| Formula | Symmetry | Case | Theory | Remark | Defect formation enthalpy ΔH_f [eV] |
|---|---|---|---|---|---|
| Hf2Pd | Fd-3m | neutral V_Pd, 24-atom host supercell, Pd-rich regime | r²SCAN | - | 3.08 |
| Pb3Sn2S5 | Immm | neutral V_Pb (site 2 of 2), 30 atoms per supercell, pure elements as reference | LDA | doubtful: it includes the strain energy of another functional's geometry | 1.75 |
| V5Al2C3 | R-3m | neutral V vacancy (site 3 of 3), 40-atom cell, from the pure elements | PET-OMAD-S (machine-learned potential) | - | 3.40 |
| TiAgAl2 | P4/mmm | neutral Ti_Ag, 32 atoms per supercell, pure elements as reference | SCAN+rVV10 | doubtful: it includes the strain energy of another functional's geometry | 0.09 |
| Ba2Pt5Cu5 | Pmmm | neutral V_Cu (next to 4 Cu and 4 Pt), 24 atoms per supercell, pure elements as reference | vdW-DF3-opt2 | doubtful: it includes the strain energy of another functional's geometry | 1.50 |
| kingstonite (Rh3S4) | - | neutral V_Rh (site 2 of 4), 42-atom host supercell, S-rich regime | PBEsol | - | 1.71 |
| SnSi4C5 | Cm | neutral C vacancy (site 3 of 5), 30-atom cell, from the pure elements | r²SCAN | - | 2.09 |
| Sr2Ag4SnGe3 | P-4m2 | neutral Ag vacancy (site 2 of 3), 30-atom cell, from the pure elements | PBEsol | - | 1.33 |
| CsPdTe | C2/m | neutral V_Pd, 36 atoms per supercell, pure elements as reference | AM05 | doubtful: it includes the strain energy of another functional's geometry | 0.50 |
| Ta2Pt9Ag | P4/mmm | neutral V_Pt (site 1 of 4), 24 atoms per supercell, pure elements as reference | SCAN+rVV10 | doubtful: it includes the strain energy of another functional's geometry | 1.64 |
| UAsS | I4/mmm | neutral S vacancy, 30-atom cell, from the pure elements | r²SCAN | doubtful | 4.48 |
| Pb5SnSe6 | P-3m1 | neutral V_Pb (site 1 of 3), 36 atoms per supercell, pure elements as reference | PBEsol | - | 1.71 |
| BaAu2Ga2 | P4/nmm | neutral V_Ga (5-fold site), 40 atoms per supercell, pure elements as reference | SevenNet-l3i5 (machine-learned potential) | - | 0.81 |
| Y3AlO6 | R-3 | neutral Li_i, 40 atoms per supercell, pure elements as reference | r2SCAN+D3(BJ) | doubtful: it includes the strain energy of another functional's geometry | 1.93 |
| Ti3Cu4In | P4/mmm | neutral V_Ti (site 1 of 3), 32 atoms per supercell, pure elements as reference | r²SCAN | - | 2.31 |
| HfRhSn | P-62c | neutral Sn_Rh (10-fold site), 36 atoms per supercell, pure elements as reference | HSE06 | doubtful: it includes the strain energy of another functional's geometry | 3.18 |
| Au3In | Pm-3m | neutral N_i, 32-atom host supercell, Au-rich regime | r2SCAN+SOC | doubtful | 2.63 |
| Nb4GaC2P | P-6m2 | neutral V_P, 32 atoms per supercell, pure elements as reference | r²SCAN | - | 2.84 |
| Na2MnSnBr6 | R3 | neutral Na_Sn, 40 atoms per supercell, pure elements as reference | r²SCAN | - | -1.46 |
| ZrSHBr | - | neutral V_Zr in a sheet, 48 atoms per supercell, pure elements as reference | HSE06 | doubtful: it includes the strain energy of another functional's geometry | 5.81 |
| La5Pd2Ga | Fmmm | neutral Ga_i, 32 atoms per supercell, pure elements as reference | HSE06 | doubtful: it includes the strain energy of another functional's geometry | -0.25 |
| YSc4InN6 | Pm | neutral V_N (next to 1 In and 5 Sc), 24 atoms per supercell, pure elements as reference | LDA | doubtful: it includes the strain energy of another functional's geometry | 3.19 |
| Ag2MoBr6 | - | neutral Mo_Ag in a sheet, 36 atoms per supercell, pure elements as reference | PBEsol | - | -0.15 |
| Fe4PtPd3 | Cmmm | neutral V_Pt, 32 atoms per supercell, pure elements as reference | PET-OMat-S (machine-learned potential) | - | 2.67 |
| germanium carbide | P2/m | neutral V_Ge (site 1 of 2), 32-atom host supercell, Ge-rich regime | rVV10 | - | 2.03 |
| ordered CdS0.25Se0.75 | P3m1 | neutral V_S (site 2 of 2), 48 atoms per supercell, pure elements as reference | HSE06 | - | 3.16 |
| SnGe11 | Pm | neutral Ge vacancy (site 11 of 11), 24-atom cell, Sn-rich | PBEsol | - | 2.27 |
| TaPtSe2Te2 | P-3m1 | neutral Se_Pt, 24 atoms per supercell, pure elements as reference | rVV10 | - | 1.57 |
| Ga6AlAs4Sb3 | P1 | neutral V_Ga (site 6 of 6), 28 atoms per supercell, pure elements as reference | r²SCAN | - | 2.89 |
| MgInBi | F-43m | neutral Bi interstitial, 24-atom cell, from the pure elements | PET-OMAD-S (machine-learned potential) | doubtful | 0.68 |
| Pd3AuTe8 | C2/m | neutral V_Pd (site 2 of 2), 36 atoms per supercell, pure elements as reference | PBEsol | - | 1.62 |
| In4AlPSb4 | R3m | neutral V_Sb (site 3 of 4), 30 atoms per supercell, pure elements as reference | PBEsol | - | 1.89 |